Computed values

SrIr2P2 in P3221 was studied in r2SCAN meta-GGA, where its bulk modulus equals 143 GPa.
a (0001)-oriented rhombohedral Bi10Te3 surface in No. 166 was studied in r²SCAN+D4, where its surface energy equals 0.19 J/m².